compound	symmetry	case	functional	E_f [eV atom⁻¹]
Mn₃AsSe₂	Immm	-	r²SCAN	-0.67
intermetallic DyPtAuIn	F-43m	-	GGA-PBE	-0.80
CsAgHfF₆ (cesium silver hafnium fluoride)	P4/nmm	-	r²SCAN	-3.23
KTaMoO₆ (potassium tantalum molybdenum oxide)	Ima2	non-spin-polarized	r²SCAN	-2.58
SrCo₂O₄ (strontium cobalt oxide)	Ama2	-	r2SCAN+U	-1.70
Na3GdO3	Pmmm	-	r²SCAN	-2.22
plumboselite (Pb₃O₂(SeO₃))	-	-	GGA-PBE	-1.07
TiCoH₃ (titanium cobalt hydride)	Cmcm	-	r²SCAN	-0.31
LiSrGaH₆ (lithium strontium gallium hydride)	F-43m	-	r²SCAN	-0.27
Li₂Hg₂S₃ (lithium mercury sulfide)	Fmm2	-	r²SCAN	-0.75
TbGaF₆ (terbium gallium fluoride)	Imma	-	GGA-PBE	-3.33
ThSnOSe₂	P4/nmm	-	r2SCAN+rVV10	-2.09
Ba2Cr3As2O2	I4/mmm	-	r²SCAN	-1.51
Li7Pb2	P-3m1	-	r²SCAN	-0.38
intermetallic Zr₂Ta₃Os₂Ir₃	Immm	-	GGA-PBE	-0.54
Cr3CN	Cmcm	no spin	r²SCAN	-0.13